InAl2GaAs2Sb2 (Pm) was studied in PBEsol, where its mixing enthalpy with respect to Pm InGa₃As₂Sb₂ and Pm InAl₃As₂Sb₂ equals 3.592 meV per atom.